DFT results

compound	space group	functional	remark	result
P	P-3m1	HSE06+SOC	-	undoped Seebeck coefficient (600 K) -268 μV/K; undoped Seebeck coefficient (900 K) -201 μV/K
RuBi4I2	I4/m	r²SCAN+SOC	The undoped crystal's own electrons and holes change the coefficient by 10 μV/K or more up to 10¹⁹ per cm³ at 600 K and up to 10²⁰ at 900 K, and the second set's often at heavier doping and lower temperature too. Those values, of which some even have their sign reversed, hang on the gap, and on giving electrons and holes the same relaxation time. r2SCAN usually makes a gap too narrow. HSE06 gives these bands a gap of 0.83 eV	undoped Seebeck coefficient (600 K) -396 μV/K; undoped Seebeck coefficient (900 K) -305 μV/K
BaPb	Cmcm	HSE06+SOC	-	undoped Seebeck coefficient (c, 300 K) -7 μV/K; undoped Seebeck coefficient (c, 600 K) -15 μV/K; undoped Seebeck coefficient (c, 900 K) -24 μV/K
Au2AsP2	C2/m	HSE06+SOC	-	undoped Seebeck coefficient (third, 300 K) 42 μV/K; undoped Seebeck coefficient (third, 600 K) 2 μV/K; undoped Seebeck coefficient (third, 900 K) -41 μV/K
Ca2LaAgSe4	P2/m	r²SCAN+SOC	The undoped crystal's own electrons and holes change the coefficient by 10 μV/K or more up to 10¹⁸ per cm³ at 900 K, and the second set's often at heavier doping and lower temperature too. Those values hang on the gap, and on giving electrons and holes the same relaxation time. r2SCAN usually makes a gap too narrow. HSE06 gives these bands a gap of 1.75 eV	undoped Seebeck coefficient (900 K) -384 μV/K
SrBiO3	R-3c	HSE06+SOC	-	undoped Seebeck coefficient (300 K) 5 μV/K; undoped Seebeck coefficient (600 K) 7 μV/K; undoped Seebeck coefficient (900 K) 7 μV/K
ilmenite-type CuVO3	R-3	HSE06+SOC	-	undoped Seebeck coefficient (900 K) -248 μV/K
ordered CdGeAs0.5P1.5	C2	HSE06+SOC	-	undoped Seebeck coefficient (900 K) -454 μV/K
LaMg3Bi3	R-3	HSE06+SOC	-	undoped Seebeck coefficient (a, 300 K) -206 μV/K; undoped Seebeck coefficient (a, 600 K) -63 μV/K; undoped Seebeck coefficient (a, 900 K) -26 μV/K; undoped Seebeck coefficient (c, 300 K) 824 μV/K; undoped Seebeck coefficient (c, 600 K) 448 μV/K; undoped Seebeck coefficient (c, 900 K) 324 μV/K
Li4SrN2	I41/amd	r²SCAN+SOC	The undoped crystal's own electrons and holes change the coefficient by 10 μV/K or more up to 10¹⁸ per cm³ at 900 K, and the second set's often at heavier doping and lower temperature too. Those values hang on the gap, and on giving electrons and holes the same relaxation time. r2SCAN usually makes a gap too narrow. HSE06 gives these bands a gap of 1.83 eV	undoped Seebeck coefficient (a, 900 K) -659 μV/K; undoped Seebeck coefficient (c, 900 K) -739 μV/K
HgGeS	P3m1	HSE06+SOC	-	undoped Seebeck coefficient (a, 600 K) -577 μV/K; undoped Seebeck coefficient (a, 900 K) -369 μV/K; undoped Seebeck coefficient (c, 600 K) 346 μV/K; undoped Seebeck coefficient (c, 900 K) 226 μV/K
defect chalcopyrite HgGa2Te4	-	HSE06+SOC	-	undoped Seebeck coefficient (a, 600 K) -510 μV/K; undoped Seebeck coefficient (a, 900 K) -398 μV/K; undoped Seebeck coefficient (c, 600 K) -517 μV/K; undoped Seebeck coefficient (c, 900 K) -330 μV/K
Na2S5	Pnma	r²SCAN+SOC	-	undoped Seebeck coefficient (900 K) -173 μV/K
Sr6N2Te3	I4/mmm	HSE06+SOC	-	undoped Seebeck coefficient (a, 900 K) -390 μV/K; undoped Seebeck coefficient (c, 900 K) -159 μV/K
NdSeF	P4/nmm	r²SCAN+SOC	-	undoped Seebeck coefficient (600 K) -174 μV/K; undoped Seebeck coefficient (900 K) -197 μV/K
CuCo4GaS8	F-43m	HSE06+SOC	-	undoped Seebeck coefficient (900 K) -329 μV/K